Task: estimate the r2SCAN+D3(BJ) result for HfCuLiBr$_{6}$ (R3, no. 146) (+0.75% shear strain between [1-100] and [0001]).
Answer: ΔE vs. the undeformed cell 0.026 meV per atom and shear stress 0.041 GPa

Task: estimate the PBEsol+D3 result for MgHgZn2Te4 (P-4m2).
Answer: computed minimum direct band gap 1.105 eV

Q: What does DFT-HSE06 give for AlMg$_{3}$Ba$_{2}$ (R-3m, no. 166) (remark: without LO-TO splitting)?
A: The highest optical phonon frequency at Γ is 220 cm⁻¹.

Task: estimate the r2SCAN+SOC result for B5N2PAs2 (Cm).
Answer: hole effective mass m$_{h}$* harmonically averaged over directions 0.292 m_e